First-principles data

According to r2SCAN meta-GGA, MgInGaS4 in Imma has a m*_DOS (electrons) of 0.17 m_e, an effective conduction band density of states (300 K) of 1.8e+18 cm⁻³, an E_CB2 − E_CB1 of 0.32 eV, a hole mass of 1.1 m_e, a valence band DOS mass of 4.2 m_e and an effective valence band density of states (300 K) of 2.2e+20 cm⁻³.
According to HSE06 hybrid DFT, Cl6CrCsY in C2 has a calculated energy band gap of 3.41 eV.
At the r2SCAN+rVV10 level, CdNa2P2Rb2 in R-3m shows a calculated smallest direct gap of 1.06 eV.
According to r2SCAN meta-GGA, W2C in Pbcn has an intensity reflection coefficient at 450 nm of 52 %, an intensity reflection coefficient at 550 nm of 50 %, an intensity reflection coefficient at 633 nm of 56 % and an intensity reflection coefficient at 650 nm of 58 %.
According to r2SCAN meta-GGA, CoZn15 in P-6m2 has a ħω_p of 5.78 eV, an rms band velocity at the Fermi level of 8.61 ×10⁵ m/s, a ρ0λ product of 14.7 ×10⁻¹⁶ Ω m², a lowest plasma frequency ωp of 5.76 eV, a highest plasma frequency ωp in any direction of 5.81 eV and a ρλ along the most favorable axis of 14.6 ×10⁻¹⁶ Ω m².
According to r2SCAN+rVV10, Ag2AlSe4Tl in I-4 has a main component Vzz of the EFG tensor at Se of 16.6 ×10²¹ V/m² and an asymmetry parameter η of the Se EFG tensor of 0.83.
At the r2SCAN meta-GGA level, Nb6TaW3 in P21/m shows an average Ta Bader charge of -0.07 e, an average Nb Bader charge of 0.41 e and an average W Bader charge of -0.79 e.
At the HSE06 hybrid DFT level, CrLaSe3 in Pnma shows a calculated energy band gap of 0.60 eV.